First-principles data

Q: What does r2SCAN give for the neutral C interstitial in In4Bi3 (space group R-3) (In-rich environment, 28 atoms per supercell)?
A: The defect formation energy is 2.71 eV.

Q: What does HSE06 give for neutral Ti on the Pd site in Ti2Pd2InSb (space group Fdd2) (24-atom supercell, elemental reference states) (remark: doubtful: it includes the strain energy of another functional's geometry)?
A: The defect formation energy is 2.95 eV.